Computed values

## gallium monophosphide [F4̄3m, cubic], lattice P atom given an initial recoil energy, bonded to 4 Ga, 144-atom cell at 0 K, kicked about 3° off [-1-1-1], 3° from pointing at a bonded neighbour, on a line that passes 0.1 Å from the Ga atom 2.4 Å ahead, one trajectory after a recoil of 14.3 eV
r²SCAN molecular dynamics results
number of gallium vacancies remaining: 1
number of phosphorus vacancies remaining: 0.00
number of displaced atoms remaining (interstitial, off-site or antisite): 1
number of same-species replacements: 0.00
final displacement of the primary knock-on atom: 0.2 angstrom